First-principles data

DD-r2SCAN predicts that Si on N's site in wurtzite AlN (P63mc) (net spin 1 μB at charge 0 and 0 μB at charge -1) (remark: such values missed their lab check) has a 0 K emission peak width (FWHM) for capture of a CBM electron by the 0 charge state of 0.52 eV and an emission FWHM at 0 K for hole capture in charge state -1 of 0.51 eV. r²SCAN gives polar orthorhombic HfO2 (space group 29) with a cation-site Te fraction of 6.25% (relaxed lattice parameters and positions (zero stress), one Hf30Te2O64 SQS, no configurational averaging) (remark: not checked against measurements) a ⟨ε_∞⟩ of 4.84.